First-principles data

BaVS3 (Pnma) was studied in HSE, where its computed minimum direct band gap equals 2.03 eV.